Computed values

| Compound | System | Theory | Remark | Equilibrium defect charge state across the full band gap of GaAs [e] |
|---|---|---|---|---|
| regular As-As bond with 2 added F atoms near the Al2O3/As-terminated GaAs(001) interface | 1.0 Å beneath the top (001) surface of GaAs, As-terminated, in contact with Al2O3, interface 1 | TASK | one site in one model; shallow levels aren't counted; the passivant doesn't stay bonded at the defect; the defect moves or rebonds away from this site | -2 |
| O monovacancy near the interface of HfO2-capped, Ga-terminated GaAs(001) | 5.7 Å into the amorphous HfO2 from interface 2, the lower cation-terminated (001) face of GaAs against HfO2, at a site bonded to 3 Hf | TASK | one site in one model; shallow levels aren't counted | 1 |